C$_2$H$_4$N$_4$ (P2$_1$/c) | HSEsol | theoretical band gap: 6.1 eV
Pb$_8$S$_5$SeTe$_2$ (P2/m) | HSE06 | theoretical band gap: 0.6 eV
SnHg$_3$S$_4$ (P$\bar{4}$3m) | GW (G0W0 from r2SCAN) | theoretical band gap: 1.0 eV
Sr2TeSe2 (I4/mmm), at 2 GPa | vdW-DF-cx | theoretical band gap: 0.6 eV
HfTaNb$_2$S$_8$ (C2/m), +3% equibiaxial strain in (100) | HSE06+D3(BJ) | theoretical band gap: 0.0 eV
TaNbNi$_2$Si$_2$ (Pmn2$_1$) | r2SCAN+SOC | theoretical band gap: 0.0 eV
Cr$_4$Co$_2$CAs (P$\bar{3}$m1) | PBEsol+DMFT | theoretical band gap: 0.0 eV
HfRh$_4$In$_2$Si (P4/mmm), +2% equibiaxial strain in (001) | r2SCAN+SOC | theoretical band gap: 0.0 eV
Ta$_2$Mo$_2$S$_7$Te (P3m1) | HSE06+D3(BJ) | theoretical band gap: 0.0 eV
In$_7$GaSe$_5$S$_3$ (P3m1), at 3 gigapascals | rVV10 | theoretical band gap: 0.2 eV
Na$_3$NbSe$_2$Te$_2$ (Fmm2) | HSE06 | theoretical band gap: 1.4 eV
YIn$_3$AlN$_5$ (R3m) | HISS | theoretical band gap: 2.0 eV
TlTe$_2$ (C2/m) | HSE06 | theoretical band gap: 0.0 eV
K$_2$ZrTiO$_6$ (Cm), ε_[100] = +0.8%, uniaxial | PBEsol | theoretical band gap: 2.2 eV
RuPdGe2Si2 (R-3m) | r2SCAN-L | theoretical band gap: 0.0 eV
C$_{26}$H$_{28}$N$_4$O$_2$ (P2$_1$/c), at 0.5 gigapascals | rVV10 | theoretical band gap: 1.8 eV
LiAu$_2$ (Fd$\bar{3}$m), lattice fixed to that of LiPt$_2$ | HSE06 | theoretical band gap: 0.0 eV
SrBi$_2$O$_6$ (P$\bar{3}$1m), at 5 gigapascals | HSE06 | theoretical band gap: 3.0 eV; vs experimental value: SrBi2O6 (P-31m) at ambient pressure: optical gap = 2.0 eV (diffuse reflectance)
BaPdO$_3$ (P6$_3$/mmc) | DD-r2SCANH | theoretical band gap: 3.7 eV
In$_2$Hf$_2$O$_7$ (C2/m) | HSE06 | theoretical band gap: 4.3 eV
Fe$_2$CoPt$_2$Ni$_3$ (Pmmm), ε_[100] = -2.25%, uniaxial | r2SCAN | theoretical band gap: 0.0 eV
scheelite-type RbReO$_4$ | PBEsol0 | theoretical band gap: 6.4 eV
MgLa2Cu3Al4 (P-4m2), -2.4% biaxial strain in the (100) plane | PBEsol | theoretical band gap: 0.0 eV
Ba2NiPtRu2Ge4 (P-4m2) | HSE06 | theoretical band gap: 0.0 eV
Ti$_2$OF$_5$ (Imm2) | PBEsol+U | theoretical band gap: 0.0 eV
LiHfRhPb (F$\bar{4}$3m) | rVV10 | theoretical band gap: 1.0 eV
Ti$_2$V$_2$C$_3$ (R3m), -1% equibiaxial strain in (0001) | rev-vdW-DF2 | theoretical band gap: 0.0 eV
TaSi5CGe5 (P3m1) | HSE06 | theoretical band gap: 0.0 eV
Sr$_2$In$_6$Cd (P$\bar{3}$m1) | HSEsol | theoretical band gap: 0.0 eV
BaLi$_4$P$_2$ (R$\bar{3}$m) | HSE06 | theoretical band gap: 1.4 eV
SO$_3$ (P$\bar{4}$2$_1$c) | HSE06+D3(BJ) | theoretical band gap: 7.6 eV
Ca$_4$Hf$_3$O$_{10}$ (I4/mmm), lattice fixed to that of Sr$_4$Hf$_3$O$_{10}$ | PBE0 | theoretical band gap: 5.7 eV